Calculated properties

Within r2SCAN+rVV10, one strontium atom on an unsupported 1T-phase PtSe<sub>2</sub> monolayer with one selenium vacancy on the upper side (adsorption minimum, atom coming from beneath the sheet) is found to have a Sr Bader charge of 1.51 e, a Hirshfeld spin moment of Sr of 0.00 μ_B, a net spin magnetization of 0.0 μ_B, a shortest Sr-Se distance of 2.87 angstrom and a shortest Sr-Pt distance of 3.05 angstrom.